DFT results

r2SCAN+rVV10 run on RbAgSb2S4 in C2/c finished: calculated minimum vertical gap between the valence and conduction bands = 1.61 eV, calculated band gap including spin-orbit coupling = 1.49 eV
HSE06 run on C2H10AlN in P21/c finished: calculated minimum vertical gap between the valence and conduction bands = 6.33 eV, calculated band gap including spin-orbit coupling = 6.33 eV
HSE06 run on CsCeAgS3 in Cmcm finished: calculated minimum vertical gap between the valence and conduction bands = 2.03 eV, calculated band gap including spin-orbit coupling = 1.72 eV, calculated direct gap Eg,dir with spin-orbit coupling included = 1.89 eV
r2SCAN+U run on monocalcium ferrite in #63 finished: calculated minimum vertical gap between the valence and conduction bands = 2.34 eV [expt.: CaFe2O4 (orthorhombic, Pnma): band gap = 1.9 eV]
HSE06 run on CoPTe in #31 finished: calculated minimum vertical gap between the valence and conduction bands = 0.78 eV, calculated band gap including spin-orbit coupling = 0.06 eV, calculated direct gap Eg,dir with spin-orbit coupling included = 0.81 eV
HSE06 run on NaCa2ScTe4 in #10 finished: calculated minimum vertical gap between the valence and conduction bands = 1.20 eV, calculated band gap including spin-orbit coupling = 0.92 eV, calculated direct gap Eg,dir with spin-orbit coupling included = 0.92 eV
HSE06 run on Sr5Bi3F in #140 finished: calculated minimum vertical gap between the valence and conduction bands = 0.52 eV, calculated band gap including spin-orbit coupling = 0.00 eV
HSE06 run on LiBeP in #129 finished: calculated minimum vertical gap between the valence and conduction bands = 2.23 eV, calculated band gap including spin-orbit coupling = 1.75 eV
HSE06 run on KAg2Zn2Cl7 in R32 finished: calculated minimum vertical gap between the valence and conduction bands = 4.61 eV, calculated band gap including spin-orbit coupling = 4.52 eV
HSE06 run on nickelic sulfate in #15 finished: calculated minimum vertical gap between the valence and conduction bands = 0.35 eV
HSE06 run on C12H14Cl2N2O2 in #15 finished: calculated minimum vertical gap between the valence and conduction bands = 5.19 eV, calculated band gap including spin-orbit coupling = 5.05 eV
GW (G0W0@r2SCAN) run on Ca3FeRhO6 in #167 finished: calculated minimum vertical gap between the valence and conduction bands = 2.70 eV, calculated band gap including spin-orbit coupling = 2.67 eV, VBM quasiparticle weight Z = 0.73, quasiparticle residue at the bottom of the conduction band = 0.65